First-principles data

At the r2SCAN+rVV10 level, Pb substituting for Bi in Sr3Pd4Bi2Sb2 [P-3m1] (1 in 8) shows a substitution energy E_sub of -0.05 eV.
According to hybrid DFT (HSE06), the (001) face of monoclinic LaSe2 [P2_1/c] (film thickness 4.2 Å) has a surface energy γ of 0.41 J m⁻².
At the hybrid DFT (HSE06) level, a neutral Cu-site vacancy (next to 8 Ag and 4 Cu) in monoclinic Ag5Cu3 [Cm] (periodic cell with 32 atoms) shows a D(E) averaged from about 0.4 eV below to about 0.4 eV above EF of 0.234 states/eV per atom.
At the DFT (r2SCAN) level, S on the As site in monoclinic K3BAs2 [C2/c] (site fraction 1/8) shows a cell spin magnetic moment of 1 μB and a largest atomic spin magnetic moment of 0.221 μB.
According to r2SCAN+SOC, In on the Al site in tetragonal V2Rh9Al [P4/mmm] (site fraction 1/4) has a substitution energy E_sub of 1.22 eV.
At the r2SCAN+rVV10 level, Hf on the Lu site in orthorhombic LuCuPbSe3 [Cmcm] (site fraction 1/6) (remark: doubtful: it includes the strain energy of another functional's geometry) shows a substitution energy E_sub of 1.99 eV.
According to vdW-DF-cx, the (110) surface of Mn2CoSb [F-43m] (8.3 Å film) (remark: doubtful: the run may have ended in a false, metastable or unconverged electronic or spin state) has a D(E) averaged from about 0.2 eV below to about 0.2 eV above EF of 1.104 states/eV per atom, a spin polarization ratio near the Fermi energy of -12.45 % and a largest atomic spin magnetic moment of 3.483 μB.
According to DFT (r2SCAN), the (001) surface of KSmF4 [Pnma] (15.3 Å film) has a magnetization M of 0.83 μB per atom.
According to hybrid DFT (HSE06), a neutral Al vacancy (next to 11 Al and 1 Pt) in PtAl8 [I4/mmm] (27-atom cell, Al-rich) (remark: doubtful: it includes the strain energy of another functional's geometry) has a formation energy E_f of 0.76 eV.
According to MGGAC, a (0001)-oriented film of CoNi3Cu2 (approximately 12 Å thick, with Pt on the outermost Ni sites) has a magnetization M of 0.48 μB per atom.
At the vdW-DF2 level, a neutral Y-on-Ca antisite in Ca2YAu3 [Cmmm] (24-atom cell, from the pure elements) (remark: doubtful: it includes the strain energy of another functional's geometry) shows a formation energy E_f of 0.07 eV.
According to DFT (r2SCAN), the (110) surface of Zr2Ni2GaSb [I-42d] (6.3 Å film) has a mean distance to the closest neighbouring atom of 2.497 angstrom, a film thickness measured between the outermost atomic centers of 4.631 angstrom and a min. internuclear distance of 2.453 angstrom.
At the PBEsol+SOC level, the (100) face of tetragonal EuPtGe3 [I4mm] (film thickness 6.7 Å) shows a D(E) averaged from about 0.2 eV below to about 0.2 eV above EF of 1.141 states/eV per atom, a largest atomic spin magnetic moment of 6.507 μB and a maximum absolute site-resolved orbital moment m_orb of 0.490 μB.
According to DFT (r2SCAN), a neutral P interstitial in Ag8P [I4/mmm] (27-atom cell) has a largest displacement of a host atom of 1.006 angstrom.
At the hybrid DFT (HSE06) level, Mn substituting for Fe in Ru4FeAl3 [P4/mmm] (1 in 4) shows a D(E) averaged from about 0.4 eV below to about 0.4 eV above EF of 0.462 states/eV per atom, a spin polarization ratio near the Fermi energy of 2.88 %, a cell spin magnetic moment of 0.447 μB and a largest atomic spin magnetic moment of 3.543 μB.
At the hybrid DFT (HSE06) level, a (100)-oriented film of TaCoNi2 (around 7 Å in thickness) shows a D(E) averaged from about 0.2 eV below to about 0.2 eV above EF of 0.555 states/eV per atom.
According to sX-LDA, the (110) face of tetragonal InAlBi2 [I-42d] (film thickness 7.0 Å) has a valence band maximum below the vacuum level of 4.60 eV.
According to r2SCAN+rVV10, Ni on the Sn site in hexagonal Cu3Sn [P6_3/mmc] (site fraction 1/6) has a D(E) averaged from about 0.4 eV below to about 0.4 eV above EF of 0.326 states/eV per atom.
According to DSH, orthorhombic Al3BP2As2 [Pmm2] has a calculated largest energy gap near the Fermi level of 1.666 eV and a calculated electronic gap between occupied and empty levels of 1.666 eV.
According to hybrid DFT (HSE06), the (010) face of orthorhombic Mg2Pt3Al [Cmmm] (film thickness 6.2 Å) (remark: doubtful) has a D(E) averaged from about 0.2 eV below to about 0.2 eV above EF of 0.267 states/eV per atom.
According to EV93, monoclinic In2F3 [C2/m] has an average high-frequency dielectric constant of 4.244 and an isotropically averaged refractive index n(λ → ∞) of 2.060.
At the MS0 level, a (0001)-oriented film of CrAl3 (approximately 9 Å thick, with Zn on the outermost Al sites) shows a WF of 4.37 eV.
At the DFT (r2SCAN) level, a neutral Mg vacancy in MgCd2HgS4 [P3m1] (32-atom cell) shows a mean radial displacement of the defect's first coordination shell (positive outward) of 0.122 angstrom and a largest displacement of a host atom of 0.235 angstrom.
According to DFT-PBEsol, the (100) face of orthorhombic Ga4AlPSb4 [Imm2] (film thickness 8.5 Å) has an electron affinity (EA) of 4.31 eV.
At the rev-vdW-DF2 level, a (110)-oriented film of Ti3WIr2 (approximately 9 Å thick, {110} in cubic notation, with rhodium replacing the outermost iridium) shows a D(E) averaged from about 0.2 eV below to about 0.2 eV above EF of 0.966 states/eV per atom.
According to HSE12s+SOC, the (0001) face of trigonal YbAl2Ge2 [P-3m1] (film thickness 6.7 Å) (remark: doubtful) has a calculated direct band gap of 1.342 eV.
At the PET-MAD-S 1.6 (machine-learned potential) level, tetragonal BaIn4Bi2 [P4_2/mnm] shows a G_Hill of 4.12 GPa, an E_VRH of 11.83 GPa, an elastic constant C11 of 34.62 GPa, an elastic constant C12 of 28.03 GPa, an elastic constant C13 of 26.52 GPa and an elastic constant C33 of 43.71 GPa.
According to DFT (r2SCAN), Zr on the Ti site in cubic Ti2CrCo [Fm-3m] (site fraction 1/16) (remark: doubtful) has a D(E) averaged from about 0.4 eV below to about 0.4 eV above EF of 0.957 states/eV per atom, a spin polarization ratio near the Fermi energy of -33.02 %, a cell spin magnetic moment of 17.26 μB and a largest atomic spin magnetic moment of 2.649 μB.
At the HSEsol level, a (100)-oriented film of CsBi2F7 (slab thickness of about 7 Å, indexed in the ordered cell, F atoms nearest the surface replaced with H) shows a calculated direct band gap of 4.806 eV.
At the SCAN level, cubic Ge4Te3Se [Pm-3m] shows a calculated band gap Eg of 0.00 eV.
According to optB88-vdW, a substitutional La atom (14-fold site) in β-W (site fraction 1/32) (remark: doubtful: it includes the strain energy of another functional's geometry) has a substitution energy E_sub of 4.92 eV.
At the PET-OMat-S (machine-learned potential) level, tetragonal V2MoAu [P4/mmm] shows an elastic constant C44 of 64.60 GPa, a Poisson's ratio νH in the Hill approximation of 0.351, a polycrystalline longitudinal sound velocity of 4.919 km/s, a transverse elastic wave velocity in the polycrystal of 2.354 km/s and a Debye characteristic temperature from elastic data of 318.7 K.